First-principles data

According to r2SCAN, an O atom (bonded to 2 In and 2 Zn; 2.27 Å from the defect) at interstitial H (charge +1; as a hydroxyl; nearest metals Zn at 2.3 Å, Zn at 2.5 Å, In at 2.5 Å, In at 2.7 Å and In at 2.9 Å) in amorphous In-Ga-Zn-O (In:Ga:Zn = 5:1:6) (remark: such values missed their lab check; a learned potential made the glass) has a ¹⁷O QCC (C_Q) of -2.45 MHz and a quadrupolar asymmetry parameter η_Q of 0.09. At the PBE0-D3(BJ)//ωB97X-D3(BJ) level, gaseous Sn(allyl)Me3 (name: (allyl)trimethyltin) (remark: not checked against measurements) shows an ionization energy without geometry relaxation of 8.22 eV and an AIE of 7.45 eV.